First-principles data

Q: What does DFT-r2SCAN give for Li3TiB4H in P-6m2?
A: The density is 2.01 g/cm³, the energy above competing phases is 45 meV/atom, the cohesive energy is 4.59 eV/atom and the states at Fermi level is 0.09 per eV per atom.

Task: estimate the HSE06 with spin-orbit coupling result for TlYP2Se6 in P21.
Answer: Rashba coefficient of the valence edge in HSE06 0.29 eV Å, overall share of the conduction edge's spins on one axis in HSE06 88 %, excess of the least direct gap over the band gap with spin-orbit coupling in HSE06 0.27 eV, overall share of the valence edge's spins on one axis in HSE06 93 % and valley splitting of the valence edge in HSE06 0.000 meV

Task: estimate the DFT-r2SCAN result for KNbWO6 in Ima2.
Answer: density 4.81 g/cm³, energy above competing phases -6 meV/atom and cohesive energy 6.19 eV/atom

Task: estimate the r2SCAN+rVV10 result for Sr3As14 in P2_1/c.
Answer: energy of formation -0.50 eV per atom